Compound, Space group, System, Method, Remark, Result
W2TiB6, "R-3m, #166", "neutral interstitial H atom, supercell of 36 atoms", r2SCAN meta-GGA, -, DOS near EF (about ±0.4 eV) 0.353 states/eV per atom
bcc Ag, -, -, rSCAN, doubtful, DOS near EF (about ±0.4 eV) 0.262 states/eV per atom
BaPtSb, P-6m2, -, r2SCAN meta-GGA, doubtful, DOS near EF (about ±0.4 eV) 0.534 states/eV per atom
Hf2Zr2C3N, R-3m, "neutral N vacancy, 32-atom cell", GGA-PBEsol, -, DOS near EF (about ±0.4 eV) 0.188 states/eV per atom
TiSi, Cmmm, -, GGA-PBEsol, -, DOS near EF (about ±0.4 eV) 0.596 states/eV per atom
Nb3Ta3CN5, "P4mm, #99", -, PBE+SOC, -, DOS near EF (about ±0.4 eV) 0.399 states/eV per atom
RuReB4, "P-6m2, #187", "neutral interstitial C atom, supercell of 24 atoms", r2SCAN meta-GGA, -, DOS near EF (about ±0.4 eV) 0.221 states/eV per atom
NbSb2O3, "P4/mmm, #123", -, GGA-PBEsol, -, DOS near EF (about ±0.4 eV) 0.394 states/eV per atom
Ni2Si, "Pnma, #62", "neutral Ni-on-Si antisite defect, supercell of 24 atoms", MS2, -, DOS near EF (about ±0.4 eV) 0.545 states/eV per atom
TiNiSi2, P4/mmm, -, GGA-PBEsol, -, DOS near EF (about ±0.4 eV) 0.529 states/eV per atom
Ca2Si3C, "R32, #155", "Cl on the C site, site fraction 1/4", GGA-PBEsol, -, DOS near EF (about ±0.4 eV) 0.342 states/eV per atom
WTaS4, "P-3m1, #164", -, vdW-DF-C09, -, DOS near EF (about ±0.4 eV) 0.328 states/eV per atom
Co2Rh, "P3m1, #156", -, GGA-PBEsol, -, DOS near EF (about ±0.4 eV) 1.176 states/eV per atom; spin polarisation in the vicinity of the Fermi level -18.07 %; maximum site-projected spin moment 1.824 μB
Ni2AsSb, "P-6m2, #187", "neutral vacancy on the As sublattice, supercell of 32 atoms", r2SCAN meta-GGA, -, DOS near EF (about ±0.4 eV) 0.539 states/eV per atom
YCI, -, "Sc on the Y site in a sheet, site fraction 1/8", RPBE, -, DOS near EF (about ±0.4 eV) 0.265 states/eV per atom
α-MnTe, P63/mmc, "(11-20) surface, 6.3 Å film", DFT-LDA, not the ground state, DOS near EF (about ±0.4 eV) 0.830 states/eV per atom; spin polarisation in the vicinity of the Fermi level -18.50 %; maximum site-projected spin moment 3.792 μB
InZrMgC, "P-6m2, #187", "O on the C site, site fraction 1/8", r2SCAN+rVV10, -, DOS near EF (about ±0.4 eV) 0.266 states/eV per atom
B3N2P, "P3m1, #156", "O on the N site (site 1 of 2), 5.56% O substitution", GGA-PBEsol, -, DOS near EF (about ±0.4 eV) 0.069 states/eV per atom
CSi3, P-4m2, "neutral Si vacancy (next to 2 C), 32-atom cell", GFN1-xTB (tight binding), -, DOS near EF (about ±0.4 eV) 0.252 states/eV per atom
Sn2Si, Imma, "As substituting for Sn (next to 4 Sn), 1 in 20", GGA-PBE, doubtful: it relaxed to a cell whose proportions differ from the given one's by over 8%, DOS near EF (about ±0.4 eV) 0.166 states/eV per atom
WZrS4, P-6m2, "neutral W interstitial, 24-atom cell", vdW-DF, -, DOS near EF (about ±0.4 eV) 0.294 states/eV per atom
WMoPt3Al7, P312, "Ga substituting for Pt (site 2 of 3), 16.7% Ga", DFT-LDA, -, DOS near EF (about ±0.4 eV) 0.487 states/eV per atom
Ti3CN2, "P-3m1, #164", "neutral N-on-C antisite defect, supercell of 24 atoms", GGA-PBE, -, DOS near EF (about ±0.4 eV) 0.398 states/eV per atom
IrO2, P42/mnm, "neutral O vacancy, 24-atom cell", r2SCAN+rVV10, -, DOS near EF (about ±0.4 eV) 0.466 states/eV per atom